First-principles data

cubic NiSi2 (Fm-3m), boron-on-nickel substitution (BNi) by DFT (r2SCAN) (remark: not checked against measurements; the real crystal may never be dilute in its defects) -> E_f − E_f,min for B sites, Ni-rich limit bounded by zero native defect formation energy 1.12 eV, E_f − E_f,min for B sites, Si-rich limit bounded by zero native defect formation energy 0.00 eV, E_f − E_f,min for B sites at mid-range chemical potentials 0.00 eV